Calculated properties

According to LC-ωPBE-D3(BJ)/SMD//B3LYP-D4, aqueous In-P scission with H$_2$SO$_4$ as the etching species (In(OH)$_2$(H$_2$O)-PH$_2$ cluster for InP) (3 further explicit waters, etchant at 1 mol/L, its parts already together, a path on which the metal first binds the new group) (remark: this method missed its lab check; the metal has fewer neighbors than in many solids, so may react far more easily than its film; the metal may hold too few waters; ωB97M-V's barriers on metals are below measured ones) has a Gibbs free energy barrier at 25 °C (largest rise from the reactants or any preceding minimum) of 69.5 kJ/mol and a per-bond log10 TST rate (rate in s⁻¹) for 1 M preassociated etchant at T = 25 °C of 0.6.
According to LC-ωPBE-D3(BJ)/SMD//B3LYP-D4, the Si(SiH$_3$)F$_2$-SiH$_3$ + ClO⁻ reaction in water (Si–Si bond oxidation, silicon cluster model) (3 further explicit waters, etchant at 1 mol/L, an alternative to the lowest path found, multistep oxidation) (remark: this method missed its lab check) has a Gibbs free energy barrier at 25 °C (largest rise from the reactants or any preceding minimum) of 39.9 kJ/mol.
At the DLPNO-CCSD(T)/CBS//B3LYP-D4 plus ωB97M-V/SMD solvation level, the breaking of the Si-Ge bond in a cluster model of SiGe, SiH$_2$F-GeH$_3$, on reaction with HF$_2$⁻ in the aqueous phase (3 further explicit waters, etchant at 1 mol/L, associative path) (remark: this method missed its lab check; ωB97M-V's barriers for Ge and SiGe are far above those from measured etch rates) shows a Gibbs free energy barrier at 25 °C (largest rise from the reactants or any preceding minimum) of 48.3 kJ/mol and a log10(k$_{Eyring}$/s⁻¹) per bond at 25 °C with 1 mol/L etchant of 4.3.
At the PBE0-D3(BJ)/SMD//B3LYP-D4 level, the splitting of the germanium model compound Ge(GeH$_3$)$_3$-GeH$_3$ at the Ge-Ge bond by the OH⁻ anion in water (3 further explicit waters, etchant at 1 mol/L, direct path with no adduct) (remark: this method missed its lab check; ωB97M-V's barriers for Ge and SiGe are far above those from measured etch rates) shows a Gibbs free energy barrier at 25 °C (largest rise from the reactants or any preceding minimum) of 118.8 kJ/mol and a log10(k$_{Eyring}$/s⁻¹) per bond at 25 °C with 1 mol/L etchant of -8.0.
According to ωB97M-V/C-PCM//B3LYP-D4, the aqueous cleavage of the Si-O bond of Si(OSiH3)2(OH)-OSiH3 (a cluster model of SiO2) by water (helped by F⁻) (3 further explicit waters, etchant at 1 mol/L, an alternative to the lowest path found, associative path) (remark: this method missed its lab check) has a Gibbs free energy barrier at 25 °C (largest rise from the reactants or any preceding minimum) of 76.9 kJ/mol.
According to ωB97M-V/C-PCM//B3LYP-D4, HO$_2$⁻-mediated Ge–Ge bond oxidation of the Ge model cluster GeH(OH)$_2$–GeH$_3$ in water (3 further explicit waters, etchant at 1 mol/L, multistep oxidation) (remark: this method missed its lab check; probably too high, as this functional overestimates saddles with a long O-O bond; ωB97M-V's barriers for Ge and SiGe are far above those from measured etch rates) has a Gibbs free energy barrier at 25 °C (largest rise from the reactants or any preceding minimum) of 67.9 kJ/mol and a log10(k$_{Eyring}$/s⁻¹) per bond at 25 °C with 1 mol/L etchant of 0.9.
According to r2SCAN-D4/SMD//B3LYP-D4, oxidative attack by aqueous H$_2$O$_2$ on the Ge–H bond of the Ge model cluster GeH(GeH$_3$)$_2$-H (4 further explicit waters, etchant at 1 mol/L, one-step oxidation) (remark: this method missed its lab check; B3LYP-D4 and ωB97M-V disagree, so the saddle may be misplaced; ωB97M-V's barriers for Ge and SiGe are far above those from measured etch rates) has a Gibbs free energy barrier at 25 °C (largest rise from the reactants or any preceding minimum) of 88.4 kJ/mol and a log10(k$_{Eyring}$/s⁻¹) per bond at 25 °C with 1 mol/L etchant of -2.7.
According to r2SCAN-D4/SMD//B3LYP-D4, cleavage of the Si–O bond in Si(CH$_3$)(OH)$_2$-OH, a molecular model of low-k organosilicate glass, by the F⁻ ion in water (3 further explicit waters, etchant at 1 mol/L, associative path) (remark: this method missed its lab check) has a Gibbs free energy barrier at 25 °C (largest rise from the reactants or any preceding minimum) of 75.9 kJ/mol and a log10(k$_{Eyring}$/s⁻¹) per bond at 25 °C with 1 mol/L etchant of -0.5.
At the ωB97M-V/SMD//B3LYP-D4 level, aqueous-phase Si–O bond scission by H$_3$PO$_4$ + H$_3$O⁺ in the SiO$_2$ model cluster Si(OH)$_3$-OSiH$_3$ (3 further explicit waters, etchant at 1 mol/L, its parts already together, an alternative to the lowest path found, associative path) (remark: this method missed its lab check) shows a Gibbs free energy barrier at 25 °C (largest rise from the reactants or any preceding minimum) of 72.0 kJ/mol.
At the LC-ωPBE-D3(BJ)/SMD//B3LYP-D4 level, the aqueous cleavage of the Si-N bond of Si(NH2)2(OH)-NHSiH3 (a cluster model of silicon nitride) by F⁻ (3 further explicit waters, etchant at 1 mol/L, an alternative to the lowest path found, associative path) (remark: this method missed its lab check; ωB97M-V's Si-N barriers are far below those from measured etch rates) shows a Gibbs free energy barrier at 25 °C (largest rise from the reactants or any preceding minimum) of 79.6 kJ/mol.
According to r2SCAN-D4/SMD//B3LYP-D4, Cl⁻-induced W–O bond scission in the WO$_3$ model cluster WO$_2$(OH)-OWO$_2$OH in water (3 further explicit waters, etchant at 1 mol/L, an alternative to the lowest path found, a path on which the metal first binds the new group) (remark: this method missed its lab check; the metal has fewer neighbors than in many solids, so may react far more easily than its film; the metal may hold too few waters; ωB97M-V's barriers on metals are below measured ones; forms with a further bridge, which can be much lower, were left out) has a Gibbs free energy barrier at 25 °C (largest rise from the reactants or any preceding minimum) of 50.1 kJ/mol.
According to ωB97M-V/C-PCM//B3LYP-D4, neutral Si–O bond hydrolysis in Si(OH)$_3$–OSi(OH)$_3$ (SiO$_2$ cluster model) in water (4 further explicit waters, in pure water, associative path) (remark: this method missed its lab check) has a Gibbs free energy barrier at 25 °C (largest rise from the reactants or any preceding minimum) of 89.0 kJ/mol and a log10 k (Eyring, per bond, k in s⁻¹, 25 °C, pure water) of -2.8.
According to PBE0-D3(BJ)/SMD//B3LYP-D4, aqueous Ge-S scission with HCl as the etching species (GeH$_2$(OH)-SGeH$_3$ cluster for GeS$_2$) (3 further explicit waters, etchant at 1 mol/L, its parts already together, direct path with no adduct) (remark: this method missed its lab check) has a Gibbs free energy barrier at 25 °C (largest rise from the reactants or any preceding minimum) of 56.4 kJ/mol and a per-bond log10 TST rate (rate in s⁻¹) for 1 M preassociated etchant at T = 25 °C of 2.9.
According to r2SCAN-D4/SMD//B3LYP-D4, H$_3$O⁺-assisted hydrolysis of In(OH)$_2$(H$_2$O)–PH$_2$ (a cluster mimicking InP) at the In–P bond in water (3 further explicit waters, etchant at 1 mol/L, hydrolysis) (remark: this method missed its lab check; the metal has fewer neighbors than in many solids, so may react far more easily than its film; the metal may hold too few waters; ωB97M-V's barriers on metals are below measured ones) has a Gibbs free energy barrier at 25 °C (largest rise from the reactants or any preceding minimum) of 85.4 kJ/mol and a log10(k$_{Eyring}$/s⁻¹) per bond at 25 °C with 1 mol/L etchant of -2.2.
According to ωB97M-V/C-PCM//B3LYP-D4, the aqueous cleavage of the Ge-O bond of Ge(OH)F2-OGe(OH)3 (a cluster model of GeO2) by HF with H3O⁺ (3 further explicit waters, etchant at 1 mol/L, its parts already together, associative path) (remark: this method missed its lab check) has a maximum Gibbs energy rise from the reactants or any on- or off-path minimum to a later transition state at 25 °C of 56.2 kJ/mol and a per-bond log10 TST rate (rate in s⁻¹) for 1 M preassociated etchant at T = 25 °C of 2.9.
At the ωB97M-V/SMD//B3LYP-D4 level, aqueous Si–N cleavage of the SiF$_3$-NHSiH$_3$ cluster model of SiN_x with water as the reactant and H$_3$PO$_4$ as the promoter (3 further explicit waters, etchant at 1 mol/L, associative path) (remark: this method missed its lab check; ωB97M-V's Si-N barriers are far below those from measured etch rates) shows a Gibbs free energy barrier at 25 °C (largest rise from the reactants or any preceding minimum) of 39.0 kJ/mol, a log10(k$_{Eyring}$/s⁻¹) per bond at 25 °C with 1 mol/L etchant of 6.0 and a base-10 logarithm of the second-order rate constant per bond in L/(mol·s) from the Eyring equation at 25 °C and infinite dilution of 6.0.
At the PBE0-D3(BJ)/SMD//B3LYP-D4 level, the aqueous cleavage of the Si-O bond of Si(OSiH3)(CH3)2-OSiH3 (a cluster model of a low-k organosilicate) by F⁻ (3 further explicit waters, etchant at 1 mol/L, direct path with no adduct) (remark: this method missed its lab check; a lower path may exist) shows a Gibbs free energy barrier at 25 °C (largest rise from the reactants or any preceding minimum) of 125.4 kJ/mol and a log10(k$_{Eyring}$/s⁻¹) per bond at 25 °C with 1 mol/L etchant of -9.2.
At the ωB97M-V/C-PCM//B3LYP-D4 level, OH⁻ attack on Si(OH)$_3$-F in water leading to Si–F cleavage (3 further explicit waters, etchant at 1 mol/L, associative path) (remark: this method missed its lab check) shows a Gibbs free energy barrier at 25 °C (largest rise from the reactants or any preceding minimum) of 47.2 kJ/mol and a log10(k$_{Eyring}$/s⁻¹) per bond at 25 °C with 1 mol/L etchant of 4.5.
According to PBE0-D3(BJ)/SMD//B3LYP-D4, the aqueous GeH(GeH$_3$)F–H + H2O reaction (Ge–H cleavage, germanium cluster model) (3 further explicit waters, in pure water, associative path) (remark: this method missed its lab check; ωB97M-V's barriers for Ge and SiGe are far above those from measured etch rates) has a Gibbs free energy barrier at 25 °C (largest rise from the reactants or any preceding minimum) of 128.3 kJ/mol and a log10 k (Eyring, per bond, k in s⁻¹, 25 °C, pure water) of -9.7.
According to ωB97M-V/SMD//B3LYP-D4, the aqueous cleavage of the Si-C bond of SiF3-CH3 (a cluster model of a low-k organosilicate) by F⁻ with NH4⁺ (3 further explicit waters, etchant at 1 mol/L, its parts already together, an alternative to the lowest path found, associative path) (remark: this method missed its lab check) has a Gibbs free energy barrier at 25 °C (largest rise from the reactants or any preceding minimum) of 131.6 kJ/mol.
At the PBE0-D3(BJ)/SMD//B3LYP-D4 level, aqueous-phase Si–O bond scission by H$_3$PO$_4$ + H$_3$O⁺ in the SiO$_2$ model cluster Si(OSiH$_3$)(OH)$_2$-OSiH$_3$ (3 further explicit waters, etchant at 1 mol/L, its parts already together, an alternative to the lowest path found, associative path) (remark: this method missed its lab check) shows a Gibbs free energy barrier at 25 °C (largest rise from the reactants or any preceding minimum) of 69.9 kJ/mol.
According to DLPNO-CCSD(T)/CBS//B3LYP-D4 plus ωB97M-V/SMD solvation, the oxidation of the Si–H bond in SiHF$_2$-H by HO$_2$⁻ in water (3 further explicit waters, etchant at 1 mol/L, an alternative to the lowest path found, multistep oxidation) (remark: this method missed its lab check; rough, as a constrained structure stands in for a saddle) has a Gibbs free energy barrier at 25 °C (largest rise from the reactants or any preceding minimum) of 80.8 kJ/mol.
At the r2SCAN-D4/SMD//B3LYP-D4 level, F⁻-induced Ge–O bond scission in the GeO$_2$ model cluster GeCl$_2$(OH)-OGeH$_3$ in water (3 further explicit waters, etchant at 1 mol/L, associative path) (remark: this method missed its lab check) shows a Gibbs free energy barrier at 25 °C (largest rise from the reactants or any preceding minimum) of 25.2 kJ/mol and a log10(k$_{Eyring}$/s⁻¹) per bond at 25 °C with 1 mol/L etchant of 8.4.
According to ωB97M-V/SMD//B3LYP-D4, the attack by the O atom of aqueous NH$_2$OH on SiO$_2$ (modeled by the Si(OSiH$_3$)$_2$(OH)-OSiH$_3$ cluster) with rupture of the Si–O bond (3 further explicit waters, etchant at 1 mol/L, an alternative to the lowest path found, associative path) (remark: this method missed its lab check) has a Gibbs free energy barrier at 25 °C (largest rise from the reactants or any preceding minimum) of 90.6 kJ/mol.